Calculated properties

crystal & space group & case & method & remark & result & measured \\
\hline
Rb3Co2Ta3O12 & P-62m & - & r²SCAN & - & magnetic moment per atom 0.0 μB/atom & - \\
rhombohedral Na2TaNO6 & R32 & - & GGA-PBEsol & - & formation enthalpy -1.4 eV atom⁻¹ & - \\
cubic Gd3Ni8Sb4 & Fm-3m & - & PBE+U & - & a-axis lattice constant 12.68 Å & - \\
A-lanthana & - & -1.5% biaxial strain in the (0001) plane & GGA-PBEsol & - & lowest q = 0 optical phonon frequency ν_opt (minus sign if imaginary) 103.8 cm⁻¹; mean clamped-ion dielectric constant 4.858; long-wavelength index of refraction (isotropic average) 2.204; birefringence (ne − no) -0.032 & unstrained La2O3 (P-3m1): electronic permittivity = 4 (from refractive index squared), refractive index = 2.03 (at 589 nm, only one index listed) \\
NbIr & Pmma & - & TPSS & doubtful: it includes the strain energy of another functional's geometry & formation enthalpy -0.5 eV atom⁻¹ & - \\
Hf2Ti3N5 & R-3m & -1% biaxial strain in the (0001) plane & PET-OMat-S (machine-learned potential) & - & strain energy 3.005 meV per atom; average of the two in-plane principal stresses (tension taken as positive) -4.656 GPa & - \\
orthorhombic Mo3B & Cmcm & - & MACE-MPA-0 (machine-learned potential) & without LO-TO splitting & highest optical phonon frequency at Γ 451 cm⁻¹ & - \\
trigonal Ga2AlAs3 & P3m1 & - & r²SCAN & - & calculated band gap 1.3 eV & - \\
trigonal W2MoO6 & P3m1 & - & HSE06@PBE & - & calculated band gap 1.1 eV & - \\
TiO2 & Fd-3m & - & GGA-PBE & - & lowest q = 0 optical phonon frequency ν_opt (minus sign if imaginary) 29.86 cm⁻¹; mean clamped-ion dielectric constant 3.224; long-wavelength index of refraction (isotropic average) 1.796; birefringence (ne − no) 0.000 & TiO2 (phase not stated): refractive index = 2.9 (at 488 nm, 298 K); TiO2 (rutile, P42/mnm): electronic permittivity = 7.37 (weighted mean over directions), size of the birefringence = 0.287 (visible) \\
monoclinic MgCd2ZnO4 & Pm & - & GGA-PBE & - & hole eff. mass (directional harmonic avg.) 0.399 m_e & - \\
hexagonal Sc6CoTe2 & P-62m & - & LDA & - & formation enthalpy -0.8 eV atom⁻¹ & - \\
WNbS3Se & - & freestanding sheet & GGA-PBE & doubtful & workfunction 5.8 eV & - \\
tetragonal ScZrRu3Ni3 & P-4m2 & at 2.5 GPa & PET-MAD-S 1.6 (machine-learned potential) & - & V/N 14 Å^3/atom & - \\
Ti6BSnSi & P-6 & - & revPBE & - & calculated band gap 0.0 eV & - \\
CdI2-type tin(IV) selenide & - & +0.5% uniaxial strain along [1-100] & PBE+D3(BJ) & - & strain energy 0.152 meV per atom; axial stress under uniaxial loading (tensile positive) 0.445 GPa & - \\
rhombohedral In2Al5As5Sb2 & R3m & - & GGA-PBE & doubtful: the gap is so narrow that the bands may be inverted & hole eff. mass (directional harmonic avg.) 0.121 m_e & - \\
BiAlO3 & R3m & +2.4% biaxial strain in the (0001) plane, other dimensions held & revTPSS & - & strain energy 14.27 meV per atom; average of the two in-plane principal stresses (tension taken as positive) 8.457 GPa & - \\
PdAg4Cd2In & R-3m & at 6 GPa & GGA-PBEsol & - & calculated band gap 0.0 eV & - \\
monoclinic MoReS4 & Pm & - & LDA & - & V/N 17 Å^3/atom & - \\
norsethite BaMgC2O6 & R-3m & +2.25% biaxial strain in the (10-10) plane & RPBE & - & calculated band gap 4.2 eV & - \\
MgZnO2 & P-6m2 & -0.5% biaxial strain in the (10-10) plane & GGA-PBEsol & without LO-TO splitting & highest optical phonon frequency at Γ 508 cm⁻¹ & - \\
orthorhombic HfTi2VO8 & Pmmm & -3% uniaxial strain along [001], other dimensions held & CHGNet 0.3.0 (machine-learned potential) & - & strain energy 13.28 meV per atom; axial stress under uniaxial loading (tensile positive) -13.03 GPa & - \\
Al4Se3S & P3m1 & +0.8% biaxial strain in the (0001) plane & r²SCAN+D3(BJ) & - & a-axis lattice constant 3.722 Å; lattice parameter c 16.23 Å; density ρ 3.215 g/cc; avg. NN distance rNN 2.416 Å; shortest Al nearest-neighbour distance 2.354 Å; longest center-to-vertex distance in the Al coordination polyhedron 2.572 Å & - \\